Relaxed structures from a DFT study of Cd on Ga's site next to Mn on Ga's site in GaN (P63mc)

They can include metastable forms, forms that only their symmetry keeps from distorting, and reference structures, such as a clean host or a free molecule. Many lattices were held, and may come from another functional. Learned potentials proposed many of the starting structures, and made any amorphous part.

A supercell with the defect (1 Cd, 76 Ga, 1 Mn and 78 N atoms, charge -1, net moment 4 μB), relaxed in HSE06:
156
Lattice="11.1438 -2.7574 5.1846 -1.592 -8.2721 10.3692 6.3679 -5.5148 -10.3692" pbc="T T T"
N 7.95 -6.44 -8.419
Ga 6.362 -7.357 -7.781
N 6.363 -7.35 -5.829
N 12.712 -7.358 -5.825
N 9.545 -7.345 -5.83
N 4.773 -4.594 -5.823
Ga 6.37 -9.188 -5.195
Ga 4.775 -6.431 -5.185
Ga 7.953 -6.44 -5.175
Ga 11.133 -6.434 -5.176
N 6.357 -9.175 -3.253
N 9.576 -9.17 -3.257
N 12.74 -9.188 -3.232
N 15.916 -9.191 -3.232
N 4.775 -6.433 -3.232
N 7.962 -6.438 -3.223
N 11.146 -6.428 -3.223
N 3.191 -3.693 -3.228
N 6.371 -3.681 -3.223
Ga 4.773 -10.087 -2.587
Ga 7.969 -10.079 -2.623
Ga 11.143 -10.112 -2.6
Ga 14.327 -10.112 -2.594
Ga 6.367 -7.352 -2.588
Ga 9.558 -7.351 -2.584
Ga 12.732 -7.353 -2.587
Ga 15.911 -7.353 -2.593
Ga 4.781 -4.6 -2.589
Ga 7.967 -4.597 -2.592
N 6.094 -13.022 -0.733
N 7.956 -9.911 -0.724
N 4.769 -10.105 -0.632
N 11.146 -10.111 -0.644
N 14.33 -10.107 -0.639
N 12.739 -7.351 -0.634
N 3.178 -7.349 -0.638
N 6.349 -7.316 -0.638
N 9.576 -7.321 -0.635
N 4.774 -4.589 -0.636
N 7.975 -4.599 -0.637
N 11.159 -4.581 -0.632
N 3.183 -1.843 -0.635
Ga 4.702 -11.954 -0.004
Cd 7.919 -11.975 -0.038
Ga 11.163 -11.964 -0.013
Ga 14.345 -11.945 0.005
Ga 6.369 -9.164 -0.011
Ga 9.55 -9.172 -0.012
Ga 12.732 -9.193 -0.002
Ga 4.767 -6.422 0
Ga 7.966 -6.437 -0.006
Ga 11.154 -6.418 0.006
Ga 14.329 -6.433 0.005
Ga 3.184 -3.676 -0.002
Ga 6.382 -3.691 -0.001
Ga 1.55 -0.976 -0.005
N 9.551 -14.708 1.951
N 4.765 -11.952 1.953
N 11.14 -11.951 1.952
N 14.319 -11.931 1.959
N 3.184 -9.193 1.952
N 6.368 -9.188 1.951
N 9.546 -9.195 1.951
N 12.728 -9.19 1.953
N 1.593 -6.434 1.954
N 4.775 -6.431 1.952
N 7.962 -6.434 1.952
N 11.142 -6.439 1.957
N 3.186 -3.674 1.951
N 6.374 -3.68 1.954
N 9.561 -3.671 1.96
N 7.946 -11.957 2.142
Ga 6.355 -12.875 2.619
Ga 9.549 -12.87 2.612
Ga 12.731 -12.865 2.589
Ga 4.783 -10.113 2.585
Ga 7.955 -10.114 2.612
Ga 11.134 -10.115 2.585
Ga 14.321 -10.101 2.591
Ga 3.188 -7.355 2.585
Ga 6.37 -7.355 2.586
Ga 9.551 -7.361 2.588
Ga 12.734 -7.353 2.592
Ga 1.595 -4.593 2.586
Ga 4.779 -4.593 2.585
Ga 7.967 -4.596 2.591
Ga 11.153 -4.597 2.601
Ga 3.182 -1.83 2.584
Ga 6.362 -1.838 2.588
N 14.256 -15.63 4.549
N 12.73 -12.864 4.548
N 1.597 -10.113 4.542
N 4.783 -10.116 4.54
N 11.139 -10.112 4.546
N 3.197 -7.359 4.531
N 6.37 -7.356 4.539
N 9.54 -7.372 4.544
N 12.734 -7.359 4.548
N 1.598 -4.583 4.532
N 4.777 -4.594 4.534
N 7.95 -4.604 4.545
N 11.104 -4.65 4.55
N 6.347 -12.88 4.578
N 9.563 -12.874 4.575
N 7.955 -10.101 4.574
Ga 12.698 -14.703 5.186
Ga 7.955 -11.952 5.171
Ga 4.771 -11.949 5.195
Ga 11.143 -11.946 5.193
Ga 14.324 -11.946 5.183
Ga 3.191 -9.198 5.173
Ga 6.366 -9.189 5.192
Ga 9.547 -9.2 5.194
Ga 12.73 -9.195 5.184
Ga 11.128 -6.463 5.184
Ga 1.614 -6.422 5.172
Ga 4.784 -6.431 5.171
Ga 7.958 -6.44 5.181
Ga 3.191 -3.668 5.171
Ga 6.364 -3.678 5.182
Ga 9.54 -3.681 5.179
N 12.726 -14.704 7.141
N 7.963 -11.949 7.139
N 11.149 -11.942 7.146
N 3.195 -9.213 7.114
N 6.371 -9.19 7.146
N 9.557 -9.194 7.147
N 1.646 -6.404 7.095
N 4.807 -6.425 7.112
N 7.969 -6.434 7.135
N 11.142 -6.441 7.137
Ga 3.217 -7.365 7.745
Ga 9.555 -12.862 7.781
Ga 12.736 -12.867 7.778
Ga 1.609 -10.122 7.779
Ga 4.781 -10.113 7.784
Ga 7.963 -10.113 7.781
Ga 11.146 -10.108 7.789
Ga 6.376 -7.35 7.782
Ga 9.553 -7.356 7.779
Mn 0.012 -7.343 7.792
N 3.357 -7.458 9.644
N 4.802 -10.145 9.732
N 7.972 -10.109 9.736
N 11.154 -10.104 9.741
N 6.411 -7.353 9.732
N 9.562 -7.351 9.727
Ga 7.97 -11.945 10.375
Ga 11.16 -11.943 10.386
Ga 3.209 -9.206 10.359
Ga 6.374 -9.191 10.367
Ga 9.559 -9.183 10.385
N 11.17 -11.998 12.334
N 6.359 -9.189 12.322
N 9.52 -9.142 12.334
Ga 7.959 -10.098 12.968
